Calculated properties

Sc2CSb (P63/mmc) by DFT (r2SCAN) => nearest-neighbour Sc–C distance 2.31 Å, nearest-neighbour Sc–Sb distance 3.08 Å
UPuFeRu (F-43m) by DFT (r2SCAN) => nearest-neighbour Pu–Fe distance 2.79 Å, nearest-neighbour U–Pu distance 2.79 Å, nearest-neighbour U–Ru distance 2.79 Å
Sr4Al3Ge (Pmm2) by DFT (r2SCAN) => nearest-neighbour Al–Al distance 2.63 Å, nearest-neighbour Al–Ge distance 2.67 Å, nearest-neighbour Sr–Al distance 3.38 Å, nearest-neighbour Sr–Ge distance 3.39 Å
Sc4MgCuGa2 (R-3m) by DFT (r2SCAN) => nearest-neighbour Sc–Cu distance 2.70 Å, nearest-neighbour Sc–Ga distance 2.81 Å, nearest-neighbour Sc–Mg distance 2.99 Å
Cu3Au5 (P4/mmm) by DFT (r2SCAN) => nearest-neighbour Cu–Au distance 2.68 Å
Rb2ErTmSe4 (P2/m) by r2SCAN+rVV10 => nearest-neighbour Tm–Se distance 2.84 Å, nearest-neighbour Er–Se distance 2.85 Å, nearest-neighbour Rb–Se distance 3.39 Å
LiGa2SbO6 (C2/c) by DFT (r2SCAN) => nearest-neighbour Ga–O distance 1.80 Å, nearest-neighbour Sb–O distance 1.94 Å, nearest-neighbour Li–O distance 2.08 Å
SrAg3In3 (Pmmn) by DFT (r2SCAN) => nearest-neighbour Ag–In distance 2.78 Å, nearest-neighbour Sr–Ag distance 3.43 Å
MnFe3(PO4)4 (Pc) by r2SCAN+U => nearest-neighbour P–O distance 1.51 Å, nearest-neighbour Mn–O distance 1.87 Å, nearest-neighbour Fe–O distance 1.92 Å
SrNpTaO6 (P-31c) by DFT (r2SCAN) => nearest-neighbour Ta–O distance 2.00 Å, nearest-neighbour Np–O distance 2.14 Å, nearest-neighbour Sr–O distance 2.57 Å
Ti8Al3 (C2/m) by DFT (r2SCAN) => nearest-neighbour Ti–Ti distance 2.78 Å, nearest-neighbour Ti–Al distance 2.81 Å
RhPd2Bi4 (C2/m) by DFT (r2SCAN) => nearest-neighbour Rh–Bi distance 2.75 Å, nearest-neighbour Pd–Bi distance 2.76 Å
La3Mg (P4/mmm) by DFT (r2SCAN) => nearest-neighbour La–Mg distance 3.45 Å, nearest-neighbour La–La distance 3.71 Å
YSc3Rh (Pmmn) by DFT (r2SCAN) => nearest-neighbour Sc–Rh distance 2.52 Å, nearest-neighbour Y–Rh distance 3.08 Å
La2In3SnTe6 (C2/m) by r2SCAN+rVV10 => nearest-neighbour La–Te distance 3.19 Å, nearest-neighbour Sn–Te distance 3.20 Å, nearest-neighbour In–Te distance 3.25 Å
CsRb3K2I6 (C2/m) by r2SCAN+rVV10 => nearest-neighbour K–I distance 3.54 Å, nearest-neighbour Rb–I distance 3.56 Å, nearest-neighbour Cs–I distance 3.72 Å
MnTa3S8 (P63mc) by DFT (r2SCAN) => nearest-neighbour Ta–S distance 2.42 Å, nearest-neighbour Mn–S distance 2.47 Å
BaSr5Ag (P21/m) by DFT (r2SCAN) => nearest-neighbour Sr–Ag distance 3.26 Å, nearest-neighbour Sr–Sr distance 3.92 Å, nearest-neighbour Ba–Sr distance 3.99 Å
CaMgAgZn (F-43m) by DFT (r2SCAN) => nearest-neighbour Ca–Ag distance 3.02 Å, nearest-neighbour Mg–Ag distance 3.02 Å, nearest-neighbour Mg–Zn distance 3.02 Å
K3Li3MgI8 (R-3m) by r2SCAN+rVV10 => nearest-neighbour Mg–I distance 2.97 Å, nearest-neighbour Li–I distance 3.03 Å, nearest-neighbour K–I distance 3.43 Å
CaIrZnSn (Cmc21) by DFT (r2SCAN) => nearest-neighbour Ir–Zn distance 2.62 Å, nearest-neighbour Ir–Sn distance 2.68 Å, nearest-neighbour Ca–Ir distance 2.93 Å
KSc3Te5 (C2/m) by r2SCAN+rVV10 => nearest-neighbour Sc–Te distance 2.83 Å, nearest-neighbour K–Te distance 3.62 Å
Y4Rh3Cu (P4/mmm) by DFT (r2SCAN) => nearest-neighbour Y–Rh distance 2.96 Å, nearest-neighbour Y–Cu distance 2.98 Å
Ti4WC5 (R-3m) by DFT (r2SCAN) => nearest-neighbour Ti–C distance 2.15 Å, nearest-neighbour W–C distance 2.17 Å
C4H6N8S2 (P21/c) by r2SCAN+rVV10 => nearest-neighbour C–H distance 1.09 Å, nearest-neighbour N–N distance 1.29 Å, nearest-neighbour C–N distance 1.32 Å, nearest-neighbour C–S distance 1.75 Å
Mn3RhAs4 (P2/m) by DFT (r2SCAN) => nearest-neighbour Rh–As distance 2.54 Å, nearest-neighbour Mn–As distance 2.56 Å
PaSeCl2 (P21/m) by r2SCAN+rVV10 => nearest-neighbour Pa–Cl distance 2.53 Å, nearest-neighbour Pa–Se distance 2.86 Å
Zr3Co3Si (C2/m) by DFT (r2SCAN) => nearest-neighbour Co–Si distance 2.30 Å, nearest-neighbour Zr–Co distance 2.63 Å
Cs2ZrGe2O7 (C2/c) by DFT (r2SCAN) => nearest-neighbour Ge–O distance 1.74 Å, nearest-neighbour Zr–O distance 2.08 Å, nearest-neighbour Cs–O distance 3.06 Å
Cs3Ca2PaSe6 (C2/m) by r2SCAN+rVV10 => nearest-neighbour Pa–Se distance 2.79 Å, nearest-neighbour Ca–Se distance 2.97 Å, nearest-neighbour Cs–Se distance 3.54 Å
Rb2MnBrCl5 (I4mm) by r2SCAN+U+rVV10 => nearest-neighbour Mn–Cl distance 2.29 Å, nearest-neighbour Mn–Br distance 2.46 Å, nearest-neighbour Rb–Cl distance 3.48 Å
Rb3Cu2HgCl9 (P-3m1) by r2SCAN+rVV10 => nearest-neighbour Cu–Cl distance 2.41 Å, nearest-neighbour Hg–Cl distance 2.61 Å, nearest-neighbour Rb–Cl distance 3.47 Å